Simulation summary

crystal, symmetry, system, method, remark, result
Sn3Ca2O8, "C2/m, no. 12", -, DFT-r2SCAN, -, shear modulus 51 GPa; Young's modulus 135 GPa
Sn2Nb3Ti3 (10-11), "R32, no. 155", -, DFT-r2SCAN, -, work function 3.65 eV
Al2Co3Si, "P-3m1, no. 164", -, "r²SCAN, from the optical spectrum", -, plasma energy of the free electrons 5.49 eV
K2SiP2, Ibam, -, DFT-HSE06, -, theoretical band gap 1.97 eV
Ga2Mg3Se6, "C2, no. 5", "bands: hse06, direction: fastest, kelvin: 300, field: 100, length: 50", ensemble Monte Carlo (on r²SCAN's valleys corrected by HSE06), -, mean velocity of electrons over their first 50 nm at 100 kV/cm 1.96 10⁷ cm/s; electron mobility along the field by Monte Carlo 400 cm²/(V s)
AgMgGaSe3, Cm, -, "a photodiode's simulation (drift-diffusion, with HSE06's gap and carriers and r²SCAN+rVV10's spectrum)", -, bandwidth-efficiency product 0.00 GHz; quantum efficiency at 980 nm 0.00 %
A15 PtV3, -, -, DFT-r2SCAN, -, density 10.50 g/cm³; energy above competing phases -22 meV/atom; cohesive energy 5.39 eV/atom; states at Fermi level 1.06 per eV per atom
Bi8Se9, "R-3m, no. 166", -, r²SCAN+rVV10, -, shear modulus 20 GPa; Young's modulus 50 GPa
Ir6Sc2B, "Fm-3m, no. 225", -, DFT-r2SCAN, -, energy of formation -0.82 eV per atom
MoSc2O6, "P42/mnm, no. 136", -, "HSE06's gap, shifted by Allen-Heine-Cardona theory (PBEsol) and a learned potential's expansion (of a structure that only it relaxed)", -, theoretical band gap at 300 K 2.56 eV
Ba2Cu3Sn5, Ibam, -, DFT-r2SCAN, -, volume 25.0 Å³ per atom
InCd2NaTe4, "I-4, no. 82", -, r²SCAN+rVV10, -, volume 36.0 Å³ per atom
Pb2B2O5, P1, -, DFT-r2SCAN, -, electronic permittivity by r2SCAN 4.27
ZnSiAsP, I212121, -, r²SCAN+rVV10, -, net moment 0.00 μB per atom
RuSb4, "C2/m, no. 12", -, DFT-r2SCAN, "without scattering by electrons; metallic, and in good metals electrons carry most of the heat; the lattice part leaves out scattering by electrons, so may be too high", lattice thermal conductivity along a at 300 K by the Boltzmann equation in r2SCAN 13.83 W/(m K); lattice thermal conductivity along b at 300 K by the Boltzmann equation in r2SCAN 15.46 W/(m K); lattice thermal conductivity along c at 300 K by the Boltzmann equation in r2SCAN 10.82 W/(m K); mean lattice thermal conductivity with one isotope of each element at 300 K by the Boltzmann equation in r2SCAN 13.88 W/(m K); lattice thermal conductivity in its best direction at 300 K by the Boltzmann equation in r2SCAN 15.46 W/(m K)
BaZn2O3, Immm, -, r²SCAN+rVV10, -, largest acousto-optic figure of merit for longitudinal sound 0.66 10⁻¹⁵ s³/kg; largest Brillouin figure n⁷p²/ρv 15.3 10⁻⁹ m² s/kg; change of the mean refractive index with pressure -0.86 10⁻³ per GPa; largest stress-optic coefficient 6.70 per TPa